DFT results

ScBeB (space group P63/mmc) by r²SCAN+rVV10 -> formation energy -0.4 eV/atom
monoclinic LiMg$_2$InSb$_4$ (space group Pc), temperature: 600, bands: hse06, carriers: holes, doping: 19 by perturbation theory (r²SCAN) -> high-frequency dielectric constant used as input to AMSET 14.4
orthorhombic HoScGa (space group Pnma) by DFT-r2SCAN -> ρ 6.58 g/cm^3, energy above the convex hull of competing phases -19 meV per atom, N(E$_F$) 0.57 per eV per atom
tetragonal Ag$_2$HgGeTe$_4$ (space group I$\bar{4}$) by r²SCAN+rVV10 -> bulk modulus B 46 GPa
tetragonal Tm$_4$HfN$_5$ (space group I4/m) by DFT-r2SCAN -> electrical resistivity due to phonon scattering at room temperature in the direction of highest conductivity, calculated with r²SCAN 16.49 uOhm cm
Ga11Ti2V11O48 (space group P1) by Meep, on r²SCAN with the gap of HSE06 -> wire-grid polarizer extinction ratio at 193 nm 47.0 dB
orthorhombic Mo$_2$Si (space group Fddd) by DFT-r2SCAN -> formation energy -0.3 eV/atom
triclinic SbAs$_9$Cl$_{26}$ (space group P1) by derived from the Bethe-Salpeter equation (on r²SCAN's bands) and from G0W0 with the Bethe-Salpeter equation (from r²SCAN) -> S–T gap normalized to the singlet excitation energy 14 %
rhombohedral HfTi$_3$Ir$_4$GeSb$_3$ (space group R3m) by DFT-r2SCAN -> cell volume per atom 19 Å3/atom
trigonal ZnSi$_{36}$C$_{36}$ (space group P$\bar{3}$m1) by DFT-HSE06 -> theoretical E$_g$ (direct) 2.00 eV, ρ 3.29 g/cm^3, energy above the convex hull of competing phases 26 meV per atom
ZnAl2GeAs4 (space group I-42m) by DFT-r2SCAN -> ρ 4.49 g/cm^3, energy above the convex hull of competing phases 8 meV per atom, atomisation energy per atom 3.42 eV/atom
rhombohedral GaAl$_4$P$_5$ (space group R3m) by r²SCAN+rVV10 -> largest eigenvalue of κ$_{lat}$ (r2SCAN, phonon BTE, T = 300 K) 64.41 W/m·K
tetragonal HgCdSbP$_3$ (space group P4$_1$) by DFT-r2SCAN -> net spin moment 0.0 μB/atom
Hf4TaReTe4 (space group Cmmm) by r²SCAN+rVV10 (remark: the magnetic order is undecided) -> maximum atomic magnetic moment μ$_{max}$ 0.11 μB, volume magnetization μ$_{0M}$ 0.01 T, absolute value of the spin polarization at E$_F$ 15 %, energy of the lowest non-ferromagnetic order relative to the ferromagnetic state 0.0 meV per magnetic atom
tetragonal Pa$_2$Ni$_2$In (space group P4/mbm) by DFT-r2SCAN -> spin polarization P of the electric current (P < 0 for minority spin) 0.00 %, min. plasma freq. over all directions 2.11 eV, maximum directional plasma frequency ω$_p$,max 3.59 eV, resistivity–MFP product 22.7 10⁻¹⁶ Ω m², best-axis ρλ product 13.4 10⁻¹⁶ Ω m², ρλ figure of merit along the least favorable axis 34.9 10⁻¹⁶ Ω m²
orthorhombic Na$_2$BeF$_4$ (space group Ama2) by DFT-r2SCAN -> low-frequency dielectric constant 6
trigonal NdTiTaO$_6$ (space group P312) by r²SCANh (remark: without LO-TO splitting) -> ω$_{max}$(Γ) 773 cm⁻¹
trigonal Rh$_3$Zn$_2$Si (space group P$\bar{3}$m1) by DFT-r2SCAN -> ρ 10.01 g/cm^3, energy above the convex hull of competing phases -14 meV per atom, atomisation energy per atom 4.68 eV/atom, N(E$_F$) 0.21 per eV per atom
hexagonal CsAgTe (space group P6$_3$/mmc) by an optimally tuned hybrid with spin-orbit coupling -> theoretical E$_{gap}$ 1.9 eV
AlBN2 (space group I-42d) by DFT-HSE06 -> theoretical E$_{gap}$ 4.2 eV
rhombohedral Ge$_2$Te$_3$ (space group R$\bar{3}$) by r²SCAN+rVV10 -> interlayer slip barrier per unit area 2.50 meV Å⁻², sliding energy barrier (higher value if there are two interlayer gaps) 2.50 meV Å⁻²
monoclinic In$_6$Ga$_4$Te$_{25}$ (space group C2/m) by DFT-HSE06 -> theoretical E$_{gap}$ 1.0 eV
rhombohedral In$_6$TeO$_{12}$ (space group R$\bar{3}$), temperature: 300 by Boltzmann equation in r²SCAN -> isotropic average of the lattice thermal conductivity tensor at room temperature (Boltzmann transport, r2SCAN meta-GGA) 5.21 W/m·K, lattice thermal conductivity along the least conductive direction at room temperature (BTE, r2SCAN) 4.75 W/m·K, lattice thermal conductivity anisotropy ratio κ$_{max}$/κ$_{min}$ at room temperature (BTE, r2SCAN) 1.29, mean phonon Γ/ω at room temperature (r2SCAN BTE) 2.43 %, wave-like tunneling fraction of the lattice thermal conductivity at room temperature from the Boltzmann transport equation with r2SCAN 9.57 %
monoclinic BaRe$_2$Os$_2$Si$_4$ (space group C2/m) by BEEF-vdW -> ρ 10.32 g/cm^3, energy above the convex hull of competing phases 141 meV per atom, N(E$_F$) 0.46 per eV per atom